DFT results

| compound | space group | case | expt. | functional | result |
|---|---|---|---|---|---|
| Ca2TlGe2 | P4/mbm | - | - | r2SCAN | density 5.63 g/cm³; cohesive energy 3.35 eV/atom; states at Fermi level 0.441 per eV per atom |
| RhSbTe | P2_1/c | - | RhSbTe (pyrite type): density 8.96 g/cm³ (298 K, X-ray density) | r2SCAN | density 8.42 g/cm³; energy above competing phases -62 meV/atom; cohesive energy 3.98 eV/atom; states at Fermi level 0.11 per eV per atom |
| Tl2ZrCl6 | P21/c | - | Tl2ZrCl6 (Fm-3m): density 4.65 g/cm³ | r2SCAN+rVV10 | density 4.81 g/cm³; energy above competing phases -83 meV/atom; cohesive energy 3.89 eV/atom |
| tetragonal silver tetraiodomercurate | - | - | density 6.08 g/cm³ (powder) | r2SCAN | density 5.74 g/cm³; energy above competing phases -4 meV/atom; cohesive energy 1.94 eV/atom |
| Pb2GaTaO6 | R3 | - | - | r2SCAN | density 10.01 g/cm³; energy above competing phases 48 meV/atom; cohesive energy 5.47 eV/atom |
| cooperite (platinum(II) sulfide) | - | - | density 10.04 g/cm³ (300 K) | r2SCAN+D4 | density 10.20 g/cm³; energy above competing phases -119 meV/atom |
| TcP2 | Pnnm | - | - | r2SCAN | density 5.87 g/cm³; energy above competing phases 118 meV/atom; cohesive energy 4.79 eV/atom; states at Fermi level 0.53 per eV per atom |
| AuOBr | C2/c | - | - | r2SCAN+D4 | density 7.63 g/cm³; energy above competing phases 51 meV/atom |
| schafarzikite (FeSb2O4) | - | - | density 5.53 g/cm³ (schafarzikite, single crystal) | r2SCAN | density 5.47 g/cm³; energy above competing phases 60 meV/atom; cohesive energy 4.40 eV/atom |
| diberyllium boride | P4/nmm | - | Be2B (Fm-3m): density 1.89 g/cm³ (theoretical density) | r2SCAN | density 2.12 g/cm³; cohesive energy 4.37 eV/atom; states at Fermi level 0.169 per eV per atom |
| CsCuMoSe4 | I-4 | - | - | r2SCAN+rVV10 | density 5.07 g/cm³; energy above competing phases 4 meV/atom; cohesive energy 3.85 eV/atom |
| CdSb8As | Cm | no spin | - | r2SCAN+rVV10 | density 6.75 g/cm³; cohesive energy 2.64 eV/atom; states at Fermi level 0.288 per eV per atom |
| K2SnH2S3 | P1 | - | - | r2SCAN | density 2.51 g/cm³; energy above competing phases 57 meV/atom; cohesive energy 3.08 eV/atom |
| TiCuSn | P6_3mc | - | - | r2SCAN+rVV10 | density 7.69 g/cm³; energy above competing phases 9 meV/atom; cohesive energy 4.44 eV/atom; states at Fermi level 0.43 per eV per atom |
| ZnGa2 | P4/mmm | - | - | r2SCAN | density 6.58 g/cm³; energy above competing phases 73 meV/atom; cohesive energy 2.31 eV/atom; states at Fermi level 0.28 per eV per atom |
| C40 niobium disilicide | - | - | density 5.66 g/cm³ (C40) | r2SCAN+rVV10 | density 5.69 g/cm³; energy above competing phases -144 meV/atom; cohesive energy 6.03 eV/atom; states at Fermi level 0.34 per eV per atom |
| LiIr | P-6m2 | - | - | r2SCAN | density 12.48 g/cm³; cohesive energy 4.61 eV/atom; states at Fermi level 0.537 per eV per atom |
| Ta2V3Ga | Cmcm | - | - | r2SCAN | density 10.84 g/cm³; energy above competing phases 30 meV/atom; cohesive energy 5.66 eV/atom; states at Fermi level 0.77 per eV per atom |
| Li3LaSb2 | P-3m1 | - | - | r2SCAN | density 4.80 g/cm³; energy above competing phases -29 meV/atom; cohesive energy 3.33 eV/atom |
| LiLaPd2 | Fm-3m | - | - | PBEsol | density 7.55 g/cm³; states at Fermi level 0.42 per eV per atom |
| Heusler HoPd2In | - | - | - | r2SCAN | density 10.77 g/cm³; energy above competing phases -21 meV/atom; states at Fermi level 0.46 per eV per atom |
| Pd2SeI2 | I-4m2 | - | - | r2SCAN+rVV10 | density 6.43 g/cm³; energy above competing phases 71 meV/atom; cohesive energy 3.14 eV/atom |
| CsTlMoO4 | I-4 | - | - | r2SCAN | density 4.69 g/cm³; energy above competing phases 74 meV/atom; cohesive energy 4.73 eV/atom |
| TlCa2SbTe4 | Cmmm | - | - | r2SCAN+rVV10 | density 5.83 g/cm³; energy above competing phases 12 meV/atom; cohesive energy 3.52 eV/atom |